Q: What does ωB97X-D3(BJ) give for the gas-phase reaction HfCp2Cl2 + cyclo[NHSiH2NHSiH2] → Hf(NHSiH2NHSiH2Cl)Cp2Cl (second reactant: a molecular model of a silazane ring of two Si; surface modeled: silicon nitride)?
A: The Hirshfeld charge on the Hf in the product is 0.55 e and the Hirshfeld charge on the Si at the reaction site in the product is 0.38 e.

Task: estimate the ωB97X-D3(BJ) result for the gas-phase reaction HfCp2Cl2 + Si(O)(OSiH3)2 → Hf(OSiCl(OSiH3)2)Cp2Cl (second reactant: a molecular model of a silanone, which is an Si=O; surface modeled: silica).
Answer: Hirshfeld charge on the Hf in the product 0.59 e and Hirshfeld charge on the Si at the reaction site in the product 0.52 e

Task: estimate the ωB97X-D3(BJ) result for the homogeneous gas reaction HfCl$_4$ + SiH$_2$ → Hf(SiH$_2$Cl)Cl$_3$ (bond insertion) (remark: the bond is only partly broken in the product).
Answer: Hirshfeld charge on the Hf in the product 0.52 e and Hirshfeld charge on the Si in the product 0.18 e

Task: estimate the ωB97X-D3(BJ) result for the gas-phase reaction Hf(CH3O)3Cp + cyclo[NHSiH2NHSiH2] → Hf(NHSiH2NHSiH2(cyclo[CHCHCHCHCH]))(CH3O)3 (second reactant: a molecular model of a silazane ring of two Si; surface modeled: silicon nitride) (remark: the new group bends back onto the metal, which a surface may not allow).
Answer: Hirshfeld charge on the Hf in the product 0.79 e and Hirshfeld charge on the Si at the reaction site in the product 0.38 e

Q: What does ωB97X-D3(BJ) give for the gas-phase reaction HfI4 + SiH3OSiOSiH3 → Hf(SiI(OSiH3)2)I3 (second reactant: a molecular model of a twofold Si, which is a silylene; surface modeled: silica) (remark: the new group bends back onto the metal, which a surface may not allow; the bond is only partly broken in the product)?
A: The Hirshfeld charge on the Hf in the product is 0.29 e and the Hirshfeld charge on the Si at the reaction site in the product is 0.34 e.

Task: estimate the ωB97X-D3(BJ) result for the gas-phase reaction Hf(CH3O)(MeCp)2(CH3) + cyclo[OSiH2OSiH2] → Hf(OSiH2OSiH2OCH3)(MeCp)2(CH3) (second reactant: a molecular model of a siloxane ring of two Si; surface modeled: silica).
Answer: Hirshfeld charge on the Hf in the product 0.58 e and Hirshfeld charge on the Si at the reaction site in the product 0.46 e

Q: What does ωB97X-D3(BJ) give for the gas-phase reaction HfI4 + cyclo[CH2SiH2CH2SiH2] → Hf(CH2SiH2CH2SiH2I)I3 (second reactant: a molecular model of a carbosilane ring of two Si; surface modeled: a low-k organosilicate) (remark: the new group bends back onto the metal, which a surface may not allow; the bond is only partly broken in the product)?
A: The Hirshfeld charge on the Hf in the product is 0.43 e and the Hirshfeld charge on the Si at the reaction site in the product is 0.32 e.

Task: estimate the ωB97X-D3(BJ) result for the gas-phase reaction Hf(N(CH3)2)4 + cyclo[NHSiH2NHSiH2] → Hf(NHSiH2NHSiH2N(CH3)2)(N(CH3)2)3 (second reactant: a molecular model of a silazane ring of two Si; surface modeled: silicon nitride) (remark: the new group bends back onto the metal, which a surface may not allow; the bond is only partly broken in the product).
Answer: Hirshfeld charge on the Hf in the product 0.68 e and Hirshfeld charge on the Si at the reaction site in the product 0.40 e